CaAl2Se4 (Cccm, no. 66) | r2SCAN's harmonic phonons, and in part a learned potential's expansion of a structure that it relaxed and DFT didn't | zero-point shift of the gap, with r2SCAN's phonons: -168 meV | shift of the gap at 300 K from the static crystal's, with r2SCAN's phonons: -331 meV | change of the gap with temperature near 300 K, with r2SCAN's phonons: -0.798 meV/K